Computed values

Task: estimate the r2SCAN result for trigonal Sc₂MgPd₃ (P3̄m1).
Answer: electrons per atom (filled shells, Sc 3d) 1.8, band centre from the Fermi level (filled shells, Sc 3d) -2.48 eV, electrons per atom (filled shells, Pd 4d) 9.4 and band centre from the Fermi level (filled shells, Pd 4d) -3.55 eV

Task: estimate the r2SCAN result for orthorhombic Y₃PdPt₂InSn₂ (Amm2).
Answer: electrons per atom (filled shells, Sn 5p) 2.9 and band centre from the Fermi level (filled shells, Sn 5p) -3.04 eV

Task: estimate the r2SCAN result for rhombohedral LaY₂Rh₉ (R3̄m).
Answer: electrons per atom (filled shells, La 5d) 2.1, band centre from the Fermi level (filled shells, La 5d) -2.71 eV, electrons per atom (filled shells, La 4f) 0.2, band centre from the Fermi level (filled shells, La 4f) -1.83 eV, electrons per atom (filled shells, Y 4d) 1.9 and band centre from the Fermi level (filled shells, Y 4d) -2.37 eV

Task: estimate the r2SCAN result for monoclinic BaCaCuF₇ (P2₁/c).
Answer: electrons per atom (filled shells, Ba 5p) 5.9, band centre from the valence band top (filled shells, Ba 5p) -8.59 eV, electrons per atom (filled shells, Cu 3d) 8.7, band centre from the valence band top (filled shells, Cu 3d) -3.25 eV, electrons per atom (filled shells, F 2p) 5.7 and band centre from the valence band top (filled shells, F 2p) -1.78 eV

Task: estimate the r2SCAN result for orthorhombic Sc₂RhPdGa₄ (Amm2).
Answer: electrons per atom (filled shells, Ga 4s) 1.1, band centre from the Fermi level (filled shells, Ga 4s) -6.87 eV, electrons per atom (filled shells, Ga 4p) 2.3 and band centre from the Fermi level (filled shells, Ga 4p) -3.14 eV

Task: estimate the r2SCAN result for tetragonal Zr₈RhPd₃ (P4/mmm).
Answer: electrons per atom (filled shells, Zr 4d) 3.0, band centre from the Fermi level (filled shells, Zr 4d) -1.74 eV, electrons per atom (filled shells, Rh 4d) 8.3, band centre from the Fermi level (filled shells, Rh 4d) -2.96 eV, electrons per atom (filled shells, Pd 4d) 9.2 and band centre from the Fermi level (filled shells, Pd 4d) -3.82 eV

Q: What does r2SCAN+rVV10 give for monoclinic C₁₉H₁₂O₂S₂ (C2/c)?
A: The electrons per atom (filled shells, C 2p) is 2.8, the band centre from the valence band top (filled shells, C 2p) is -4.99 eV, the electrons per atom (filled shells, H 1s) is 0.7, the band centre from the valence band top (filled shells, H 1s) is -5.87 eV, the electrons per atom (filled shells, O 2p) is 4.6 and the band centre from the valence band top (filled shells, O 2p) is -2.90 eV.

Task: estimate the r2SCAN+rVV10 result for monoclinic C₁₁H₁₁NO₄ (P2₁).
Answer: electrons per atom (filled shells, C 2p) 2.6, band centre from the valence band top (filled shells, C 2p) -4.52 eV, electrons per atom (filled shells, H 1s) 0.7, band centre from the valence band top (filled shells, H 1s) -5.36 eV, electrons per atom (filled shells, O 2p) 4.6 and band centre from the valence band top (filled shells, O 2p) -3.99 eV

Q: What does r2SCAN give for orthorhombic Pd₃Ag (Imm2)?
A: The electrons per atom (filled shells, Pd 4d) is 9.3, the band centre from the Fermi level (filled shells, Pd 4d) is -2.24 eV, the electrons per atom (filled shells, Ag 4d) is 9.8 and the band centre from the Fermi level (filled shells, Ag 4d) is -4.15 eV.

Q: What does r2SCAN+rVV10 give for trigonal Mn₂CrTe₆ (P3̄1m)?
A: The electrons per atom (filled shells, Mn 3d) is 5.5, the band centre from the Fermi level (filled shells, Mn 3d) is -3.47 eV, the electrons per atom (filled shells, Cr 3d) is 4.9, the band centre from the Fermi level (filled shells, Cr 3d) is -2.13 eV, the electrons per atom (filled shells, Te 5s) is 1.9 and the band centre from the Fermi level (filled shells, Te 5s) is -11.26 eV.

Q: What does r2SCAN give for orthorhombic Cu₇Se₂S₂ (Cmmm)?
A: The electrons per atom (filled shells, Cu 3d) is 9.8, the band centre from the Fermi level (filled shells, Cu 3d) is -2.40 eV, the electrons per atom (filled shells, Se 4p) is 4.9, the band centre from the Fermi level (filled shells, Se 4p) is -3.80 eV, the electrons per atom (filled shells, S 3p) is 5.0 and the band centre from the Fermi level (filled shells, S 3p) is -5.22 eV.

Q: What does r2SCAN+U+rVV10 give for K3CoBr6 (P21/c)?
A: The electrons per atom (filled shells, K 3p) is 6.0, the band centre from the valence band top (filled shells, K 3p) is -11.84 eV, the electrons per atom (filled shells, Co 3d) is 7.1, the band centre from the valence band top (filled shells, Co 3d) is -4.52 eV, the electrons per atom (filled shells, Br 4p) is 5.6 and the band centre from the valence band top (filled shells, Br 4p) is -1.10 eV.

Task: estimate the r2SCAN result for orthorhombic SrYSi₂ (Amm2).
Answer: electrons per atom (filled shells, Y 4d) 2.2, band centre from the Fermi level (filled shells, Y 4d) -1.82 eV, electrons per atom (filled shells, Si 3p) 3.2 and band centre from the Fermi level (filled shells, Si 3p) -2.74 eV

Task: estimate the r2SCAN+rVV10 result for rhombohedral CsTl₂AcCl₆ (R3).
Answer: electrons per atom (filled shells, Ac 5f) 0.4, band centre from the valence band top (filled shells, Ac 5f) -1.57 eV, electrons per atom (filled shells, Cl 3p) 5.5 and band centre from the valence band top (filled shells, Cl 3p) -1.60 eV

Q: What does r2SCAN+rVV10 give for orthorhombic K₂BePo₂ (Ibam)?
A: The electrons per atom (filled shells, K 3p) is 6.0, the band centre from the valence band top (filled shells, K 3p) is -13.96 eV, the electrons per atom (filled shells, Po 6p) is 4.7 and the band centre from the valence band top (filled shells, Po 6p) is -1.32 eV.

Q: What does r2SCAN give for tetragonal CaFeCoSi₂ (I4̄m2)?
A: The electrons per atom (filled shells, Fe 3d) is 7.0, the band centre from the Fermi level (filled shells, Fe 3d) is -2.03 eV, the electrons per atom (filled shells, Co 3d) is 8.1, the band centre from the Fermi level (filled shells, Co 3d) is -1.83 eV, the electrons per atom (filled shells, Si 3p) is 3.2 and the band centre from the Fermi level (filled shells, Si 3p) is -3.27 eV.